First-principles data

[r2SCAN+rVV10] bare Si(100), with buckled dimers (p(2×2)), I atom (bonded to Si, and to Si of the surface) of intact adsorbed SiH2I2, coverage 0.85 per nm² (remark: at best metastable, as a reacted form is lower): I–Si bond length = 2.51 Å, I–Si bond length to the surface = 2.82 Å, height above the topmost non-hydrogen atom of the adsorbate-free surface = 1.9 Å